Computed values

* Si(001)-(2×1) surface covered with adsorbed hydrogen, band of the Ge-H stretch of GeH bonded to Ge and two Si (2 modes per cell) at the reacting site before the step BH3(g) + H* → BH2* + H2(g) (at a surface Ge atom next to Ge), cell covering 2.4 square nanometres: rev-vdW-DF2 (remark: not checked against measurements) infrared intensity (per cell, field normal to the surface) 51 km/mol